Calculated properties

| compound | symmetry | theory | Hill-averaged shear modulus GH [GPa] | Hill-averaged Young's modulus [GPa] | C11 [GPa] | C12 [GPa] | C44 [GPa] | Hill-averaged Poisson ratio | observed |
|---|---|---|---|---|---|---|---|---|---|
| Ag | Fm-3m | PET-MAD-S 1.6 (machine-learned potential) | 30.06 | 80.57 | 107.1 | 72.35 | 43.40 | 0.340 | shear modulus 30.3 GPa (293 K, isotropic aggregate), Young's modulus 83 GPa (bulk reference value), C11 123 GPa, C12 94 GPa (fcc, single crystal), C44 44.8 GPa (single crystal, 293 K, ultrasonic), Poisson's ratio 0.37 (fcc, 298 K) |